Calculated properties

a-In–Ga–Zn–O with cation ratio In:Ga:Zn = 5:1:6, O atom (bonded to 4 In; 3.44 Å from the defect) at an O vacancy with one H 2.5 Å away (charge -1; as H on metal; the missing O was bonded to 3 In; the metals nearest to the vacant site are In at 1.9 Å, In at 2.2 Å, In at 2.4 Å, In at 2.5 Å and Ga at 3.6 Å) by DFT-r2SCAN (remark: not checked against measurements; a learned potential made the glass; it may ionize in a larger cell; metals trap two of the electrons, and in HSE06 such forms are almost never as stable as charge +1; includes a lasting rearrangement of the glass; without the cell's charged background, about 0.2 eV higher per unit of positive charge; with the core hole its sign may differ) → initial-state O 1s binding-energy shift (relative to its element's mean in the defect-free film) 0.43 eV, initial-state O 1s binding-energy shift (relative to the same atom without the defect) -0.23 eV
amorphous gallium zinc oxide with an atomic Ga:Zn ratio of 1:2, O atom (bonded to 1 Ga and 3 Zn; to 1 Ga and 2 Zn without the defect; 3.73 Å from the defect) at interstitial H (charge +1; as a hydroxyl; nearest metals Zn at 2.4 Å, Zn at 2.4 Å, Zn at 2.4 Å, Ga at 2.6 Å and Zn at 2.8 Å) by DFT-r2SCAN (remark: not checked against measurements; a learned potential made the glass; includes a lasting rearrangement of the glass; without the cell's charged background, about 0.2 eV higher per unit of positive charge; with the core hole its sign may differ) → initial-state O 1s binding-energy shift (relative to its element's mean in the defect-free film) -0.04 eV, initial-state O 1s binding-energy shift (relative to the same atom without the defect) 0.92 eV
a-In–Ga–Zn–O with cation ratio In:Ga:Zn = 4:1:1, O atom (bonded to 4 In; to 3 In and 1 Zn without the defect; 2.35 Å from the defect) at an O vacancy with one H 2.6 Å away (charge -1; as H on metal; the missing O was bonded to 3 In and 1 Zn; the metals nearest to the vacant site are Ga at 1.7 Å, In at 1.7 Å, In at 2.5 Å, In at 2.9 Å and Zn at 3.2 Å) by DFT-r2SCAN (remark: not checked against measurements; a learned potential made the glass; metals trap two of the electrons, and in HSE06 such forms are almost never as stable as charge +1; without the cell's charged background, about 0.2 eV higher per unit of positive charge; with the core hole its sign may differ) → initial-state O 1s binding-energy shift (relative to its element's mean in the defect-free film) -0.14 eV, initial-state O 1s binding-energy shift (relative to the same atom without the defect) -0.21 eV
amorphous indium zinc oxide with an atomic In:Zn ratio of 1:2, O atom (bonded to 1 In and 3 Zn; 2.95 Å from the defect) at an O vacancy (charge 0; the missing O was bonded to 1 In and 3 Zn; nearest metals Zn at 1.5 Å, Zn at 1.7 Å, Zn at 1.8 Å, In at 2.8 Å and In at 2.9 Å) by DFT-r2SCAN (remark: not checked against measurements; a learned potential made the glass; with the core hole its sign may differ) → initial-state O 1s binding-energy shift (relative to its element's mean in the defect-free film) 0.17 eV, initial-state O 1s binding-energy shift (relative to the same atom without the defect) 0.07 eV
amorphous InGaZnO4 (cooled at 270 K/ps), O atom (bonded to 3 In and 1 Ga; to 2 In and 1 Ga without the defect; 3.56 Å from the defect) at an O vacancy holding one H (charge -1; as H on metal; the missing O was bonded to 1 In, 1 Ga and 2 Zn; nearest metals Ga at 1.7 Å, Zn at 1.9 Å, In at 2.1 Å, Zn at 2.2 Å and Zn at 3.4 Å) by DFT-r2SCAN (remark: not checked against measurements; a learned potential made the glass; metals trap two of the electrons, and in HSE06 such forms are almost never as stable as charge +1; without the cell's charged background, about 0.2 eV higher per unit of positive charge; with the core hole its sign may differ) → initial-state O 1s binding-energy shift (relative to its element's mean in the defect-free film) -0.03 eV, initial-state O 1s binding-energy shift (relative to the same atom without the defect) 0.00 eV
amorphous In-Ga-Zn oxide (In:Ga:Zn = 1:1:2), O atom (bonded to 1 In, 1 Ga and 2 Zn; 2.74 Å from the defect) at an O vacancy holding one H (charge -1; as H on metal; the missing O was bonded to 2 In and 2 Zn; nearest metals Zn at 1.7 Å, Zn at 2.0 Å, In at 2.1 Å, In at 2.1 Å and In at 3.1 Å) by DFT-r2SCAN (remark: not checked against measurements; a learned potential made the glass; it may ionize in a larger cell; metals trap two of the electrons, and in HSE06 such forms are almost never as stable as charge +1; without the cell's charged background, about 0.2 eV higher per unit of positive charge; with the core hole its sign may differ) → initial-state O 1s binding-energy shift (relative to its element's mean in the defect-free film) 0.03 eV, initial-state O 1s binding-energy shift (relative to the same atom without the defect) 0.01 eV
amorphous Ga-Zn oxide (Ga:Zn = 1:5), O atom (bonded to 2 Ga and 1 Zn; 3.64 Å from the defect) at interstitial H (charge -1; as H on metal; nearest metals Zn at 1.6 Å, Zn at 1.7 Å, Ga at 3.3 Å, Zn at 3.4 Å and Zn at 3.5 Å) by DFT-r2SCAN (remark: not checked against measurements; a learned potential made the glass; usually not the lowest form at this charge; includes a lasting rearrangement of the glass; without the cell's charged background, about 0.2 eV higher per unit of positive charge; with the core hole its sign may differ) → initial-state O 1s binding-energy shift (relative to its element's mean in the defect-free film) 0.55 eV, initial-state O 1s binding-energy shift (relative to the same atom without the defect) -0.09 eV
a-In–Ga–Zn–O with cation ratio In:Ga:Zn = 10:1:1, O atom (bonded to 3 In; to 4 In without the defect; 2.38 Å from the defect) at an O vacancy holding one H (charge +1; as H on metal; the missing O was bonded to 4 In; nearest metals In at 2.0 Å, In at 2.5 Å, In at 2.6 Å, In at 3.4 Å and In at 4.2 Å) by DFT-r2SCAN (remark: not checked against measurements; a learned potential made the glass; without the cell's charged background, about 0.2 eV higher per unit of positive charge; with the core hole its sign may differ) → initial-state O 1s binding-energy shift (relative to its element's mean in the defect-free film) 0.35 eV, initial-state O 1s binding-energy shift (relative to the same atom without the defect) -0.24 eV
amorphous In-Zn oxide (In:Zn = 2:1), O atom (bonded to 2 In and 1 Zn; 2.55 Å from the defect) at an O vacancy holding two H (charge 0; as two H on metals; the missing O was bonded to 3 In and 1 Zn; nearest metals In at 2.0 Å, In at 2.1 Å, In at 2.4 Å, Zn at 2.7 Å and In at 3.3 Å) by DFT-r2SCAN (remark: not checked against measurements; a learned potential made the glass; with the core hole its sign may differ) → initial-state O 1s binding-energy shift (relative to its element's mean in the defect-free film) -0.58 eV, initial-state O 1s binding-energy shift (relative to the same atom without the defect) 0.12 eV
amorphous In-Ga oxide (In:Ga = 1:2), O atom (bonded to 4 In; 3.53 Å from the defect) at interstitial H (charge -1; as a hydroxyl; nearest metals Ga at 2.4 Å, Ga at 2.5 Å, Ga at 2.6 Å, Ga at 2.6 Å and In at 2.8 Å) by DFT-r2SCAN (remark: not checked against measurements; a learned potential made the glass; metals trap two of the electrons, and in HSE06 such forms are almost never as stable as charge +1; includes a lasting rearrangement of the glass; without the cell's charged background, about 0.2 eV higher per unit of positive charge; with the core hole its sign may differ) → initial-state O 1s binding-energy shift (relative to its element's mean in the defect-free film) -0.14 eV, initial-state O 1s binding-energy shift (relative to the same atom without the defect) -0.08 eV
amorphous indium zinc oxide with an atomic In:Zn ratio of 5:1, O atom (bonded to 4 In; 3.87 Å from the defect) at interstitial H (charge -1; as a hydroxyl; nearest metals Zn at 2.5 Å, Zn at 2.6 Å, In at 2.7 Å, In at 2.7 Å and In at 2.8 Å) by DFT-r2SCAN (remark: not checked against measurements; a learned potential made the glass; it may ionize in a larger cell; metals trap two of the electrons, and in HSE06 such forms are almost never as stable as charge +1; without the cell's charged background, about 0.2 eV higher per unit of positive charge; with the core hole its sign may differ) → initial-state O 1s binding-energy shift (relative to its element's mean in the defect-free film) 0.10 eV, initial-state O 1s binding-energy shift (relative to the same atom without the defect) 0.00 eV
amorphous In-Ga-Zn oxide (In:Ga:Zn = 1:4:1), O atom (bonded to 1 In and 3 Ga; 3.53 Å from the defect) at an O vacancy (charge +2; the missing O was bonded to 1 In, 1 Ga and 1 Zn; nearest metals Ga at 2.4 Å, Zn at 2.6 Å, In at 2.6 Å, Ga at 2.8 Å and Ga at 2.9 Å) by DFT-r2SCAN (remark: not checked against measurements; a learned potential made the glass; without the cell's charged background, about 0.2 eV higher per unit of positive charge; with the core hole its sign may differ) → initial-state O 1s binding-energy shift (relative to its element's mean in the defect-free film) 0.02 eV, initial-state O 1s binding-energy shift (relative to the same atom without the defect) 0.25 eV